formula	case	theory	remark	result
unsupported (101) nanosheet comprising 8 cationic layers of orthorhombic Pca21-ZrO2	polar axis ∥ c, double-sided H2O adsorption at 3 per 37 Å² per face	r2SCAN+rVV10	not checked against measurements; it may have no barrier to the lower form; only metastable	average cation–OH bond length for 3-fold coordinated OH on the positive polar surface 2.30 Å; average Bader charge q_B of OH bridging 3 cations on the positively polarised face -0.70 e; mean metal–H2O distance for H2O bonded to 1 metal atom at the positive polar face 2.22 Å; average Bader charge of H2O coordinated to 1 cation on the positively polarized surface -0.02 e
unsupported (011) nanosheet comprising 8 cationic layers of orthorhombic Pca21-HfO2	polar axis ∥ c, double-sided HCl adsorption at 3 per 37 Å² per face	r2SCAN+rVV10	not checked against measurements; it may have no barrier to the lower form; only metastable	mean metal–OH distance for OH bonded to 3 metal atoms at the negative polar face 2.28 Å; average Bader charge q_B of OH bridging 3 cations on the negatively polarised face -0.69 e; ⟨d(M–H2O)⟩ for H2O bound to 1 cation on the P− face 2.23 Å; average Bader charge of H2O coordinated to 1 cation on the negatively polarized surface 0.03 e
a free-standing (11-20) film of 6 cation layers cut from α (corundum, R-3c) Ga2O3	indexed on a 5.0 × 5.0 × 13.4 Å cell, with 4 H2O taken up on each face per 39 Å² cell	r2SCAN+rVV10	not checked against measurements; some molecules are loosely bound and turn easily; sensitive to the arrangement of H	average bond length of OH bonded to 3 cations on the surface with the lower vacuum level 2.05 Å; avg. Bader charge of 3-fold cation-coordinated OH on the slab face with lower E_vac -0.67 e; mean Bader charge of H2O bound to no cations (at the face with the lower vacuum level) 0.01 e
substrate-free Hf0.5Zr0.5O2 film 8 cation layers thick, cut parallel to the (-101) plane of the monoclinic P21/c crystal	layered Hf/Zr ordering, 3 adsorbed HF per face, 35 Å² surface cell	r2SCAN+rVV10	not checked against measurements	average bond length of surface OH bridging 3 metal atoms 2.25 Å; average net charge from Bader analysis of surface OH attached to 3 metal centers -0.67 e; average M–H2O bond length for surface H2O coordinated to 1 cation 2.23 Å; mean Bader charge of surface μ_1-H2O 0.05 e
substrate-free alpha-Al2O3 film (R-3c corundum) with (01-12) orientation and 8 layers of cations	orientation given for a 4.8 × 4.8 × 13.0 Å bulk cell, each surface carrying 1 adsorbed HCl per 24 Å²	r2SCAN+rVV10	not checked against measurements	average bond length of surface OH bridging 3 metal atoms 1.95 Å; average net charge from Bader analysis of surface OH attached to 3 metal centers -0.90 e
unsupported (111) thin film of fluorite-structured CeO2 (Fm-3m) with 5 cation layers	H2O uptake: 3 per 51 Å² per face	r2SCAN+rVV10	not checked against measurements; sensitive to the arrangement of H	average bond length of OH bonded to 3 cations on the surface with the lower vacuum level 2.53 Å; avg. Bader charge of 3-fold cation-coordinated OH on the slab face with lower E_vac -0.69 e; avg. bond length of H2O bound to 1 cation (lower-E_vac face) 2.63 Å; mean net charge per H2O from Bader analysis (bound to 1 cation, lower-vacuum-level face) 0.00 e